formula & symmetry & theory & result \\
\hline
tetragonal YAgF$_{4}$ & I4$_{1}$/amd & r2SCAN meta-GGA & elastic constant (C11) 126 GPa; elastic constant (C12) 77.4 GPa; elastic constant (C13) 66.3 GPa; elastic constant (C33) 160 GPa; elastic constant (C44) 27.3 GPa; elastic constant (C66) 24.2 GPa \\
hexagonal Hf$_{6}$AuBi$_{2}$ & P-62m & r2SCAN meta-GGA & elastic constant (C11) 201 GPa; elastic constant (C12) 95.1 GPa; elastic constant (C13) 92.2 GPa; elastic constant (C33) 152 GPa; elastic constant (C44) 68.2 GPa \\